DFT results

MgO (Fm-3m), Ti on Mg's site next to interstitial H, charge -1, spin 1, about C3v symmetry, nucleus: O with 6 Mg at 2.00 to 2.23 Å and 1 H at 2.05 Å, 3.74 Å from the atom with the most spin | r2SCAN on HSE06 geometries (remark: in a test radical the isotropic part was over 25% off the all-electron value) | isotropic hyperfine interaction with the oxygen-17 nucleus 3.70 MHz | anisotropic ¹⁷O hyperfine coupling constant b (A∥ = a + 2b) 0.36 MHz